Calculated properties

Compound	Space group	Case	Method	Remark	Surface energy [J/m2]
(121) orthorhombic inverse perovskite Sr3SiO surface	-	-	DFT (r2SCAN)	-	0.7
cubic rubidium tantalate (RbTaO3)	Pm-3m	(211) surface plane	DFT (r2SCAN)	-	0.7
(10-11) hexagonal Lu3CuGeS7 surface	P6_3	-	DFT (r2SCAN)	may be polar	0.7
(0001) rhombohedral Ge3Te2O12 surface	R-3	-	DFT (r2SCAN)	-	1.0
hexagonal lutetium nickel boride (Lu3Ni7B2)	P6_3/mmc	(10-12) surface plane, spin-paired calculation	DFT (r2SCAN)	-	2.1
InAlF4	I4/mcm	(001) surface	DFT (r2SCAN)	may be polar	1.8
Cu5Au4Si	Cmmm	(001) surface	DFT (r2SCAN)	-	1.2
(0001) rhombohedral W6OBr3Cl7 surface	R32	-	r2SCAN+rVV10	perhaps lowered by a distortion	1.6
tetragonal europium gallium oxide (Eu3GaO)	P4/mbm	(100) surface plane	DFT (r2SCAN)	-	0.7
tetragonal HfCoAuZn intermetallic	I-4m2	(001) surface plane	DFT (r2SCAN)	-	2.0
TaMoO5	C2/c	(11-2) surface	r2SCAN+U	-	0.7
TaNi5PtTe2	C2/m	(100) surface, no spin	DFT (r2SCAN)	-	0.3
hexagonal hafnium indium carbide (Hf6In3C4)	P-6m2	(0001) surface plane	DFT (r2SCAN)	-	0.8
(10-11) rhombohedral CaY7Ag2GeSi6As3 surface	R3m	-	DFT (r2SCAN)	-	1.2
orthorhombic copper sulfide (Cu4S3)	P2_12_12	(012) surface plane	DFT (r2SCAN)	-	0.5
hexagonal magnesium zirconium sulfide (MgZrS2)	P6_3/mmc	(0001) surface plane	DFT (r2SCAN)	-	1.3
orthorhombic NbW3Mo2 intermetallic	Imma	(130) surface plane	DFT (r2SCAN)	-	3.4
(0001) trigonal Al2CS surface	P-3m1	-	DFT (r2SCAN)	-	0.0
Mo3As	P4/nmm	(001) surface	DFT (r2SCAN)	-	0.2
PdTeS	P3m1	(0001) surface	r2SCAN+rVV10	-	0.4
NiB4	R-3m	(11-23) surface, no spin	DFT (r2SCAN)	-	2.2
orthorhombic strontium chromium oxide (Sr5Cr2O7)	Immm	(001) surface plane	DFT (r2SCAN)	-	0.7
tetragonal Ta2Co5Rh intermetallic	P4/mmm	(201) surface plane	DFT (r2SCAN)	-	2.5
MnAl2Si	P63/mmc	(10-11) surface	DFT (r2SCAN)	-	1.5